Relaxed structures from a DFT study of an Al vacancy near the interface of pseudomorphic Al0.25Ga0.75N on GaN(0001)

They can include metastable forms and reference structures, such as a clean host or a free molecule. Learned potentials proposed many of the starting structures, and made any amorphous part.

A periodic cell (Al39Ga280N320, charge +1), relaxed in HSE06:
639
Lattice="12.7344 11.0283 0 -12.7344 11.0283 0 0 0 25.7721" pbc="T T T"
N -0.001 1.841 0.713
N -4.779 4.594 0.711
N -1.592 4.594 0.712
N 1.587 4.594 0.714
N 4.768 4.599 0.721
N -6.368 7.352 0.667
N -3.184 7.353 0.712
N -0.001 7.352 0.667
N 3.181 7.357 0.714
N 6.366 7.354 0.675
N -11.142 10.108 0.713
N -7.963 10.105 0.714
N -4.773 10.105 0.714
N -1.594 10.108 0.713
N 1.592 10.109 0.712
N 4.772 10.109 0.713
N 7.96 10.109 0.713
N 11.14 10.109 0.712
N -9.553 12.865 0.675
N -6.368 12.857 0.723
N -3.184 12.866 0.676
N -0.001 12.869 0.713
N 3.183 12.867 0.667
N 6.366 12.869 0.712
N 9.55 12.867 0.667
N -4.769 15.628 0.723
N -1.588 15.623 0.715
N 1.59 15.622 0.712
N 4.777 15.622 0.711
N -3.183 18.385 0.715
N -0.001 18.38 0.667
N 3.182 18.381 0.712
Ga -3.186 3.671 1.338
Ga 3.174 3.668 1.349
Ga -4.781 6.435 1.338
Ga -1.588 6.435 1.339
Ga 1.584 6.437 1.342
Ga 4.777 6.445 1.349
Ga -6.368 9.181 1.342
Ga 0 9.184 1.339
Ga 6.366 9.191 1.343
Ga -11.144 11.947 1.343
Ga -7.971 11.943 1.349
Ga -4.765 11.943 1.349
Ga -1.593 11.947 1.343
Ga 1.597 11.951 1.339
Ga 4.77 11.952 1.338
Ga 7.962 11.952 1.338
Ga 11.135 11.951 1.339
Ga -6.368 14.704 1.35
Ga -3.175 14.696 1.349
Ga 3.184 14.699 1.338
Ga -4.779 17.474 1.349
Ga -1.585 17.466 1.342
Ga 1.586 17.463 1.339
Ga 4.779 17.463 1.338
Ga -0.002 20.213 1.339
Ga -0.005 3.675 1.354
Ga -9.555 9.186 1.354
Ga -3.182 9.186 1.354
Ga 3.182 9.195 1.354
Ga 9.551 9.195 1.354
Ga 0.003 14.704 1.354
Ga 6.366 14.705 1.351
N -3.185 3.674 3.293
N -0.001 3.676 3.303
N 3.182 3.674 3.298
N -4.778 6.434 3.293
N -1.591 6.434 3.293
N 1.589 6.434 3.295
N 4.776 6.435 3.298
N -9.552 9.19 3.303
N -6.368 9.188 3.295
N -3.184 9.19 3.303
N -0.001 9.188 3.294
N 3.183 9.191 3.303
N 6.366 9.189 3.296
N 9.55 9.191 3.303
N -11.143 11.948 3.296
N -7.963 11.947 3.299
N -4.774 11.947 3.299
N -1.594 11.948 3.296
N 1.593 11.949 3.294
N 4.773 11.949 3.293
N 7.96 11.949 3.293
N 11.14 11.949 3.294
N -6.368 14.704 3.298
N -3.183 14.702 3.299
N -0.001 14.704 3.303
N 3.183 14.702 3.293
N 6.366 14.705 3.301
N -4.778 17.464 3.299
N -1.591 17.463 3.295
N 1.589 17.462 3.294
N 4.776 17.463 3.293
N -0.001 20.216 3.294
Ga -0.002 1.837 3.934
Ga -4.776 4.596 3.932
Ga -1.595 4.596 3.933
Ga 1.589 4.597 3.936
Ga 4.774 4.596 3.935
Ga -3.185 7.35 3.933
Ga -6.368 7.351 3.936
Ga -0.002 7.353 3.937
Ga 3.181 7.353 3.936
Ga 6.366 7.355 3.94
Ga -11.145 10.109 3.934
Ga -7.96 10.107 3.936
Ga -4.777 10.107 3.936
Ga -1.591 10.109 3.934
Ga 1.59 10.111 3.933
Ga 4.775 10.112 3.934
Ga 7.957 10.112 3.934
Ga 11.143 10.111 3.933
Ga -9.554 12.865 3.94
Ga -6.368 12.865 3.935
Ga -3.183 12.865 3.941
Ga 0 12.865 3.935
Ga 3.183 12.867 3.936
Ga 6.366 12.866 3.932
Ga 9.549 12.867 3.936
Ga -4.775 15.624 3.935
Ga -1.591 15.625 3.936
Ga 1.593 15.624 3.933
Ga 4.774 15.624 3.932
Ga -3.183 18.381 3.936
Ga 0 18.381 3.937
Ga 3.183 18.378 3.933
N -0.001 1.838 5.888
N -4.776 4.595 5.887
N -1.593 4.595 5.888
N 1.591 4.596 5.889
N 4.774 4.595 5.888
N -6.368 7.352 5.889
N -3.185 7.352 5.888
N -0.001 7.352 5.889
N 3.182 7.352 5.889
N 6.366 7.353 5.892
N -11.144 10.109 5.888
N -7.96 10.109 5.889
N -4.777 10.109 5.889
N -1.593 10.109 5.888
N 1.59 10.11 5.888
N 4.775 10.11 5.888
N 7.958 10.11 5.888
N 11.142 10.11 5.888
N -9.552 12.866 5.892
N -6.368 12.866 5.889
N -3.185 12.866 5.892
N -0.001 12.866 5.889
N 3.182 12.867 5.889
N 6.366 12.866 5.887
N 9.55 12.867 5.889
N -4.777 15.623 5.889
N -1.593 15.624 5.89
N 1.591 15.624 5.888
N 4.774 15.624 5.887
N -3.184 18.38 5.889
N -0.001 18.381 5.89
N 3.182 18.38 5.888
Ga -3.185 3.677 6.524
Ga -0.002 3.676 6.525
Ga 3.182 3.677 6.526
Ga -4.776 6.433 6.525
Ga -1.594 6.433 6.525
Ga 1.59 6.433 6.526
Ga 4.774 6.433 6.526
Ga -9.552 9.19 6.526
Ga -6.368 9.19 6.526
Ga -3.184 9.189 6.526
Ga -0.001 9.191 6.525
Ga 3.182 9.191 6.525
Ga 6.366 9.192 6.526
Ga 9.55 9.191 6.526
Ga -11.145 11.947 6.526
Ga -7.96 11.947 6.526
Ga -4.777 11.947 6.527
Ga -1.592 11.947 6.526
Ga 1.591 11.947 6.525
Ga 4.775 11.948 6.525
Ga 7.957 11.948 6.525
Ga 11.141 11.947 6.525
Ga -6.368 14.704 6.527
Ga -3.184 14.705 6.527
Ga 0 14.704 6.526
Ga 3.183 14.705 6.525
Ga 6.366 14.705 6.524
Ga -4.776 17.462 6.527
Ga -1.593 17.462 6.526
Ga 1.591 17.461 6.525
Ga 4.774 17.461 6.525
Ga -0.001 20.219 6.525
N -3.185 3.677 8.479
N -0.001 3.676 8.482
N 3.183 3.677 8.481
N -4.776 6.433 8.479
N -1.593 6.433 8.479
N 1.591 6.433 8.48
N 4.774 6.433 8.481
N -9.552 9.19 8.482
N -6.368 9.19 8.48
N -3.185 9.19 8.482
N -0.001 9.191 8.479
N 3.182 9.191 8.482
N 6.366 9.191 8.48
N 9.55 9.191 8.482
N -11.144 11.947 8.48
N -7.96 11.947 8.481
N -4.777 11.947 8.481
N -1.593 11.947 8.48
N 1.591 11.947 8.479
N 4.774 11.948 8.479
N 7.957 11.948 8.479
N 11.141 11.947 8.479
N -6.368 14.704 8.483
N -3.185 14.705 8.481
N -0.001 14.705 8.482
N 3.183 14.705 8.479
N 6.366 14.705 8.481
N -4.776 17.461 8.481
N -1.593 17.462 8.48
N 1.591 17.461 8.479
N 4.774 17.461 8.479
N -0.001 20.219 8.479
Ga -0.002 1.837 9.116
Ga -4.776 4.596 9.116
Ga -1.595 4.596 9.116
Ga 1.591 4.596 9.116
Ga 4.773 4.596 9.117
Ga -6.368 7.352 9.114
Ga -3.185 7.351 9.116
Ga -0.002 7.352 9.114
Ga 3.182 7.352 9.116
Ga 6.366 7.353 9.114
Ga -11.145 10.11 9.116
Ga -7.959 10.109 9.116
Ga -4.778 10.109 9.116
Ga -1.592 10.11 9.116
Ga 1.589 10.11 9.116
Ga 4.775 10.111 9.116
Ga 7.957 10.111 9.116
Ga 11.143 10.11 9.116
Ga -9.552 12.866 9.114
Ga -6.368 12.865 9.117
Ga -3.185 12.866 9.114
Ga -0.001 12.865 9.116
Ga 3.183 12.867 9.113
Ga 6.366 12.866 9.116
Ga 9.549 12.867 9.113
Ga -4.775 15.624 9.117
Ga -1.594 15.624 9.116
Ga 1.592 15.624 9.116
Ga 4.773 15.624 9.116
Ga -3.185 18.38 9.116
Ga -0.001 18.381 9.114
Ga 3.183 18.379 9.116
N -0.002 1.835 11.072
N -4.774 4.597 11.072
N -1.596 4.597 11.072
N 1.593 4.597 11.073
N 4.772 4.596 11.075
N -3.185 7.349 11.073
N -6.368 7.352 11.067
N -0.002 7.352 11.067
N 3.182 7.35 11.073
N 6.366 7.353 11.069
N -11.146 10.11 11.072
N -7.958 10.11 11.073
N -4.779 10.11 11.073
N -1.591 10.11 11.073
N 1.588 10.111 11.073
N 4.776 10.112 11.072
N 7.956 10.112 11.072
N 11.144 10.111 11.073
N -9.552 12.866 11.069
N -6.368 12.864 11.075
N -3.185 12.866 11.069
N -0.001 12.864 11.072
N 3.182 12.867 11.067
N 6.366 12.864 11.072
N 9.549 12.867 11.067
N -4.775 15.625 11.075
N -1.595 15.625 11.073
N 1.593 15.625 11.073
N 4.772 15.625 11.072
N -3.185 18.378 11.073
N -0.001 18.381 11.067
N 3.182 18.377 11.073
Ga -3.185 3.674 11.709
Ga -0.002 3.676 11.697
Ga 3.182 3.674 11.709
Ga -4.779 6.434 11.709
Ga -1.591 6.434 11.709
Ga 1.588 6.435 11.708
Ga 4.776 6.435 11.709
Ga -9.553 9.19 11.697
Ga -6.368 9.187 11.708
Ga -3.184 9.19 11.697
Ga -0.001 9.188 11.709
Ga 3.182 9.192 11.697
Ga 6.366 9.19 11.708
Ga 9.55 9.192 11.697
Ga -11.143 11.948 11.708
Ga -7.962 11.948 11.709
Ga -4.775 11.948 11.709
Ga -1.594 11.948 11.708
Ga 1.593 11.949 11.709
Ga 4.772 11.95 11.709
Ga 7.96 11.95 11.709
Ga 11.139 11.949 11.709
Ga -6.368 14.704 11.699
Ga -3.184 14.702 11.709
Ga 0 14.704 11.697
Ga 3.183 14.702 11.709
Ga 6.366 14.705 11.698
Ga -4.778 17.463 11.709
Ga -1.59 17.463 11.708
Ga 1.589 17.463 11.709
Ga 4.776 17.462 11.709
Ga -0.002 20.216 11.709
N -0.003 3.676 13.646
N -9.553 9.19 13.646
N -3.184 9.189 13.646
N 3.182 9.192 13.646
N 9.549 9.192 13.646
N 0 14.704 13.646
N 6.366 14.705 13.647
N -3.185 3.642 13.67
N 3.182 3.642 13.672
N -4.807 6.45 13.671
N -1.563 6.45 13.671
N 1.559 6.451 13.67
N 4.803 6.451 13.672
N -6.369 9.154 13.67
N -0.001 9.156 13.671
N 6.366 9.158 13.669
N -11.116 11.964 13.669
N -7.99 11.964 13.672
N -4.747 11.964 13.672
N -1.622 11.964 13.669
N 1.621 11.965 13.67
N 4.744 11.966 13.67
N 7.988 11.966 13.67
N 11.111 11.965 13.67
N -6.369 14.704 13.651
N -3.184 14.67 13.672
N 3.183 14.67 13.67
N -4.806 17.479 13.672
N -1.562 17.48 13.67
N 1.56 17.479 13.671
N 4.804 17.479 13.671
N -0.002 20.184 13.671
Ga -0.003 1.84 14.284
Ga -4.779 4.594 14.285
Ga -1.593 4.594 14.284
Ga 1.586 4.596 14.281
Ga 4.774 4.595 14.283
Al -6.369 7.351 14.271
Ga -3.185 7.353 14.285
Al -0.002 7.353 14.271
Ga 3.18 7.357 14.281
Al 6.366 7.356 14.266
Ga -11.143 10.108 14.284
Ga -7.962 10.105 14.282
Ga -4.775 10.105 14.282
Ga -1.594 10.108 14.284
Ga 1.592 10.11 14.284
Ga 4.772 10.111 14.284
Ga 7.959 10.111 14.284
Ga 11.14 10.11 14.284
Al -9.555 12.865 14.266
Ga -6.369 12.867 14.283
Al -3.182 12.865 14.266
Ga 0 12.868 14.284
Al 3.183 12.867 14.271
Ga 6.366 12.869 14.285
Al 9.549 12.867 14.271
Ga -4.777 15.623 14.283
Ga -1.589 15.624 14.282
Ga 1.59 15.623 14.284
Ga 4.776 15.622 14.285
Ga -3.182 18.385 14.282
Al 0 18.381 14.271
Ga 3.182 18.381 14.285
N -0.002 1.873 16.242
N -4.807 4.578 16.243
N -1.564 4.578 16.242
N 1.556 4.579 16.24
N 4.803 4.579 16.248
N -6.369 7.352 16.168
N -3.185 7.386 16.243
N -0.002 7.352 16.168
N 3.179 7.391 16.24
N 6.366 7.358 16.162
N -11.115 10.091 16.243
N -7.991 10.087 16.24
N -4.746 10.088 16.241
N -1.623 10.091 16.243
N 1.62 10.093 16.242
N 4.744 10.094 16.242
N 7.988 10.094 16.242
N 11.111 10.093 16.242
N -9.557 12.863 16.162
N -6.369 12.9 16.249
N -3.181 12.864 16.162
N 0 12.901 16.242
N 3.183 12.867 16.167
N 6.366 12.902 16.243
N 9.549 12.867 16.167
N -4.806 15.607 16.248
N -1.559 15.607 16.24
N 1.561 15.606 16.242
N 4.805 15.606 16.243
N -3.182 18.419 16.24
N -0.001 18.38 16.168
N 3.182 18.414 16.243
Ga -3.186 3.669 16.844
Al -0.005 3.676 16.838
Ga 3.172 3.664 16.829
Ga -4.784 6.436 16.844
Ga -1.586 6.437 16.843
Ga 1.582 6.438 16.842
Ga 4.78 6.448 16.829
Al -9.554 9.187 16.838
Ga -6.369 9.179 16.842
Al -3.183 9.187 16.838
Ga 0 9.182 16.843
Al 3.182 9.194 16.838
Ga 6.366 9.188 16.842
Al 9.55 9.194 16.838
Ga -11.142 11.949 16.842
Ga -7.976 11.945 16.83
Ga -4.762 11.945 16.83
Ga -1.596 11.949 16.842
Ga 1.599 11.953 16.843
Ga 4.767 11.954 16.844
Ga 7.964 11.954 16.844
Ga 11.132 11.953 16.843
Al -6.369 14.704 16.828
Ga -3.176 14.692 16.83
Al 0.002 14.704 16.838
Ga 3.184 14.697 16.844
Al 6.366 14.705 16.84
Ga -4.783 17.476 16.83
Ga -1.585 17.467 16.842
Ga 1.583 17.465 16.843
Ga 4.781 17.465 16.844
Ga -0.003 20.21 16.843
N -0.004 3.675 18.732
N -9.555 9.188 18.733
N -3.182 9.188 18.733
N 3.182 9.195 18.733
N 9.549 9.194 18.733
N 0.001 14.704 18.733
N 6.366 14.706 18.734
N -3.186 3.639 18.802
N 3.174 3.632 18.789
N -4.809 6.452 18.803
N -1.559 6.451 18.802
N 1.56 6.451 18.803
N 4.808 6.463 18.789
N -6.369 9.154 18.804
N 0.001 9.152 18.803
N 6.366 9.158 18.803
N -11.115 11.964 18.803
N -8.002 11.962 18.79
N -4.735 11.962 18.791
N -1.622 11.964 18.803
N 1.624 11.967 18.802
N 4.742 11.969 18.803
N 7.99 11.969 18.803
N 11.107 11.967 18.802
N -6.369 14.705 18.751
N -3.178 14.661 18.791
N 3.184 14.668 18.802
N -4.811 17.491 18.79
N -1.563 17.48 18.804
N 1.557 17.479 18.802
N 4.806 17.481 18.803
N -0.004 20.18 18.803
Ga 4.769 4.598 19.344
Ga -6.369 12.862 19.346
Ga -4.774 15.626 19.346
Ga -0.006 1.846 19.403
Ga -4.784 4.591 19.406
Ga -1.59 4.591 19.404
Ga 1.577 4.591 19.399
Al -6.369 7.35 19.405
Ga -3.184 7.356 19.404
Al -0.002 7.352 19.404
Ga 3.179 7.367 19.399
Al 6.366 7.361 19.397
Ga -11.14 10.102 19.404
Ga -7.971 10.098 19.4
Ga -4.767 10.099 19.4
Ga -1.597 10.102 19.404
Ga 1.596 10.109 19.404
Ga 4.766 10.111 19.404
Ga 7.965 10.111 19.404
Ga 11.135 10.109 19.404
Al -9.559 12.862 19.397
Al -3.179 12.863 19.397
Ga 0.003 12.874 19.404
Al 3.184 12.868 19.405
Ga 6.366 12.877 19.406
Al 9.548 12.868 19.404
Ga -1.58 15.619 19.4
Ga 1.587 15.619 19.404
Ga 4.782 15.62 19.406
Ga -3.182 18.395 19.4
Al -0.001 18.38 19.404
Ga 3.181 18.384 19.404
N 4.541 4.73 21.273
N -6.369 7.349 21.296
N -0.003 7.352 21.296
N 6.366 7.365 21.296
N -6.37 12.598 21.277
N -9.562 12.86 21.296
N -3.175 12.86 21.296
N 3.183 12.868 21.296
N 9.548 12.869 21.296
N -4.545 15.759 21.277
N 0 18.381 21.296
N -0.005 1.876 21.365
N -4.811 4.576 21.365
N -1.568 4.576 21.364
N 1.534 4.579 21.363
N -3.183 7.381 21.364
N 3.168 7.411 21.363
N -11.114 10.086 21.365
N -8.004 10.066 21.363
N -4.734 10.067 21.363
N -1.623 10.086 21.365
N 1.619 10.098 21.364
N 4.74 10.097 21.365
N 7.992 10.097 21.365
N 11.113 10.098 21.364
N 0.002 12.904 21.365
N 6.366 12.906 21.365
N -1.537 15.607 21.363
N 1.566 15.604 21.364
N 4.808 15.605 21.365
N -3.17 18.44 21.363
N 3.18 18.409 21.364
Ga 3.114 3.633 21.994
Ga -3.191 3.668 21.97
Al -0.021 3.674 21.971
Ga -4.784 6.434 21.97
Ga -1.585 6.433 21.97
Ga 1.577 6.442 21.969
Ga 4.777 6.514 21.994
Al -9.564 9.172 21.972
Ga -6.369 9.171 21.97
Al -3.173 9.173 21.972
Ga 0.002 9.18 21.97
Al 3.176 9.21 21.971
Ga 6.366 9.206 21.971
Al 9.556 9.211 21.972
Ga -11.156 11.94 21.971
Ga -8.032 11.907 21.995
Ga -4.706 11.908 21.995
Ga -1.581 11.94 21.971
Ga 1.602 11.956 21.97
Ga 4.767 11.959 21.97
Ga 7.964 11.959 21.97
Ga 11.13 11.956 21.97
Ga -3.117 14.662 21.995
Al 0.018 14.702 21.972
Ga 3.188 14.697 21.97
Al 6.366 14.706 21.971
Ga -4.778 17.544 21.995
Ga -1.579 17.47 21.97
Ga 1.583 17.461 21.97
Ga 4.781 17.462 21.97
Ga -0.005 20.208 21.97
N -3.187 3.637 23.927
N 3.172 3.632 23.933
N -0.006 3.675 23.865
N -4.81 6.453 23.927
N -1.557 6.451 23.927
N 1.557 6.453 23.927
N 4.807 6.465 23.933
N -6.368 9.15 23.927
N -9.557 9.185 23.865
N -3.18 9.186 23.865
N 0.001 9.151 23.927
N 3.182 9.196 23.865
N 6.366 9.153 23.928
N 9.55 9.197 23.865
N -11.111 11.966 23.928
N -8.004 11.958 23.934
N -4.732 11.958 23.935
N -1.626 11.966 23.928
N 1.626 11.969 23.927
N 4.741 11.969 23.927
N 7.991 11.969 23.927
N 11.106 11.969 23.927
N -3.173 14.66 23.935
N 0.004 14.703 23.865
N 3.185 14.665 23.927
N 6.366 14.705 23.865
N -4.809 17.494 23.934
N -1.559 17.482 23.927
N 1.555 17.479 23.927
N 4.808 17.481 23.927
N -0.003 20.179 23.927
N -6.366 14.703 24.143
Ga -0.005 1.843 24.534
Ga -4.782 4.592 24.532
Ga -1.594 4.592 24.533
Ga 1.568 4.597 24.539
Ga 4.722 4.625 24.546
Al -6.368 7.347 24.541
Ga -3.183 7.351 24.533
Al -0.004 7.353 24.541
Ga 3.17 7.372 24.539
Ga -11.142 10.104 24.534
Ga -7.97 10.087 24.539
Ga -4.766 10.087 24.539
Ga -1.594 10.104 24.534
Ga 1.593 10.111 24.533
Ga 4.769 10.113 24.534
Ga 7.963 10.113 24.534
Ga 11.139 10.112 24.534
Ga -6.368 12.804 24.549
Ga 0.003 12.871 24.535
Al 3.184 12.868 24.541
Ga 6.366 12.874 24.532
Al 9.548 12.868 24.541
Ga -1.569 15.625 24.539
Ga 1.592 15.62 24.533
Ga 4.78 15.62 24.532
Ga -4.722 15.654 24.549
Ga -3.172 18.401 24.539
Al 0.002 18.382 24.541
Ga 3.181 18.379 24.533
Al 6.366 7.363 24.556
Al -9.56 12.861 24.556
Al -3.176 12.861 24.557
